DFT results

With r²SCAN+SOC, we obtain for substitutional W on the Nb site in ordered Ta<sub>0.5</sub>Nb<sub>0.5</sub>C (space group P-6m2, no. 187) (sublattice concentration 1/8) (remark: doubtful: it includes the strain energy of another functional's geometry) a substitution energy of 1.42 eV.

With PET-MAD-S 1.6+D3(BJ) (machine-learned potential), we obtain for substitutional Ga on the Si site (site 1 of 2) in ordered Ge<sub>0.5</sub>Si<sub>2.5</sub>N<sub>4</sub> (space group I-4, no. 82) (sublattice concentration 1/10) a substitution energy of 2.85 eV.

Calculations on S substituting for Cl in Ca3AsCl3 (space group Pm-3m) (1 in 12) with SCAN (remark: doubtful: it includes the strain energy of another functional's geometry) yield a substitution energy of 2.26 eV.

With DFT-PBEsol, we obtain for substitutional S on the Te site in NiTeSe (space group P3m1, no. 156) (sublattice concentration 1/9) a substitution energy of -0.01 eV.

With DFT-PBEsol, we obtain for substitutional Nb on the Hf site (next to 2 C and 4 N) in Hf<sub>3</sub>C<sub>2</sub>N (space group I4/mmm, no. 139) (sublattice concentration 1/15) a substitution energy of 1.33 eV.

Calculations on substitutional Si on the Ga site (site 1 of 3) in Al<sub>2</sub>Ga<sub>5</sub>Sb<sub>7</sub> (space group Imm2, no. 44) (sublattice concentration 1/10) with PET-OMAD-S (machine-learned potential) yield a substitution energy of 0.77 eV.

Calculations on substitutional Ga on the Ni site (6-fold site) in trinickel tetrasulfide (space group I4<sub>1</sub>/amd, no. 141) (sublattice concentration 1/12) with PET-OMat-S (machine-learned potential) yield a substitution energy of -0.02 eV.

With DFT-PBEsol, we obtain for substitutional Ba on the La site in NbScLaNaO<sub>6</sub> (space group C2/m, no. 12) (sublattice concentration 1/4) a substitution energy of 3.91 eV.

With DFT-PBE, we obtain for substitutional P on the Se site in CdSn<sub>2</sub>SeTe<sub>2</sub> (space group P3m1, no. 156) (sublattice concentration 1/4) (remark: doubtful: it includes the strain energy of another functional's geometry) a substitution energy of 1.29 eV.

Calculations on substitutional Ge on the P site (site 2 of 2) in B<sub>5</sub>P<sub>3</sub>As<sub>2</sub> (space group Imm2, no. 44) (sublattice concentration 1/9) with WC (remark: doubtful: it includes the strain energy of another functional's geometry) yield a substitution energy of 1.94 eV.

With DFT-PBEsol, we obtain for substitutional Hf on the Zr site in MoTiZrSi<sub>6</sub> (space group P2, no. 3) (sublattice concentration 1/4) a substitution energy of 0.07 eV.

With DFT (r2SCAN), we obtain for substitutional Mo on the Ti site in titanium diantimonide (space group I4/mcm, no. 140) (sublattice concentration 1/8) a substitution energy of 1.61 eV.

Calculations on substitutional Ga on the Si site in alpha-ThSi2-type lanthanum disilicide (sublattice concentration 1/20) with DFT (r2SCAN) yield a substitution energy of -0.31 eV.

Calculations on substitutional Nb on the Zr site (site 2 of 4) in ordered Hf<sub>0.125</sub>Zr<sub>0.875</sub>N (space group C2/m, no. 12) (sublattice concentration 1/14) with MACE-MPA-0 (machine-learned potential) yield a substitution energy of 1.48 eV.

Calculations on substitutional Bi on the W site in WRbKCl<sub>6</sub> (space group F-43m, no. 216) (sublattice concentration 1/4) with AM05 (remark: doubtful: it includes the strain energy of another functional's geometry) yield a substitution energy of -1.12 eV.

With DFT-PBE, we obtain for substitutional As on the S site (site 3 of 3) in Pb<sub>3</sub>S<sub>2</sub>Se (space group P-1, no. 2) (sublattice concentration 1/12) (remark: doubtful: it includes the strain energy of another functional's geometry) a substitution energy of 1.56 eV.

Calculations on substitutional N on the O site (next to 2 Mg and 4 Zn) in ordered Mg<sub>0.5</sub>Zn<sub>0.5</sub>O (space group Pmmn, no. 59) (-2% (010) epitaxial strain, dopant fraction 1/16) with PBE+D3 (remark: doubtful: it includes the strain energy of another functional's geometry) yield a substitution energy of 4.81 eV.

With optB88-vdW, we obtain for substitutional Cu on the Si site (next to 3 Ni and 6 Pd) in NiPdSi (space group P31m, no. 157) (sublattice concentration 1/9) (remark: doubtful: it includes the strain energy of another functional's geometry) a substitution energy of 1.52 eV.

Calculations on Ta substituting for Hf in WHfSTe3 (space group P3m1) (1 in 4) with PET-MAD-S 1.6 (machine-learned potential) (remark: doubtful: it includes the strain energy of another functional's geometry) yield a substitution energy of 1.38 eV.

With DFT-PBEsol, we obtain for substitutional P on the Se site (site 2 of 3) in Hg<sub>2</sub>Mg<sub>2</sub>TeSe<sub>3</sub> (space group R3m, no. 160) (sublattice concentration 1/12) a substitution energy of 1.55 eV.

With DFT-PBE, we obtain for Pt substituting for Ni in 1T-NiTe2 (space group P-3m1) (1 in 9) (remark: doubtful: it includes the strain energy of another functional's geometry) a substitution energy of -0.37 eV.

Calculations on substitutional Al on the Si site (site 3 of 3) in Sn<sub>2</sub>Si<sub>3</sub>CGe<sub>4</sub> (space group Imm2, no. 44) (sublattice concentration 1/9) with DFT-PBE yield a substitution energy of -0.05 eV.

With SCAN, we obtain for substitutional B on the C site in LiC (space group Immm, no. 71) (sublattice concentration 1/16) (remark: doubtful: it includes the strain energy of another functional's geometry) a substitution energy of 2.55 eV.

With DFT-PBEsol, we obtain for substitutional C on the Ge site (site 2 of 4) in ordered Ge<sub>0.25</sub>Si<sub>0.75</sub> (space group R3m, no. 160) (sublattice concentration 1/12) (remark: doubtful) a substitution energy of 1.20 eV.

With DFT (LDA), we obtain for Zn substituting for In (next to 3 As and 1 Sb) in In2GaAsSb2 (space group P3m1) (1 in 8) a substitution energy of 0.35 eV.

Calculations on substitutional As on the S site (next to 3 In) in Ga<sub>3</sub>InSe<sub>2</sub>S<sub>2</sub> (space group P3m1, no. 156) (sublattice concentration 1/8) with DFT (LDA) (remark: doubtful: it includes the strain energy of another functional's geometry) yield a substitution energy of 2.21 eV.

With DFT-PBE, we obtain for substitutional W on the Nb site in NbTa<sub>2</sub>C<sub>3</sub> (space group P-3m1, no. 164) (sublattice concentration 1/4) a substitution energy of 1.63 eV.

Calculations on substitutional B on the Si site (site 4 of 4) in ordered Sn<sub>0.1</sub>Si<sub>0.4</sub>Ge<sub>0.5</sub> (space group Cm, no. 8) (sublattice concentration 1/12) with PET-OMAD-S (machine-learned potential) yield a substitution energy of 0.78 eV.

Calculations on substitutional Cl on the O site (site 3 of 3) in low-temperature lithium orthoarsenate (sublattice concentration 1/16) with DFT-PBE (remark: doubtful: it includes the strain energy of another functional's geometry) yield a substitution energy of 3.21 eV.

With DFT-PBEsol, we obtain for substitutional Au on the Cu site in Al<sub>2</sub>CuMg (space group Cmcm, no. 63) (sublattice concentration 1/8) a substitution energy of -0.79 eV.

Calculations on substitutional Bi on the Zn site (6-fold site) in Sn<sub>3</sub>Zn<sub>2</sub>O<sub>8</sub> (space group P6<sub>3</sub>mc, no. 186) (sublattice concentration 1/4) with MACE-MPA-0 (machine-learned potential) yield a substitution energy of 0.69 eV.

Calculations on substitutional Ga on the Si site (next to 3 Co, 1 Ni and 1 Si) in NiCoHfSi<sub>2</sub> (space group C2/m, no. 12) (sublattice concentration 1/12) with r²SCAN+SOC (remark: doubtful: it includes the strain energy of another functional's geometry) yield a substitution energy of 1.08 eV.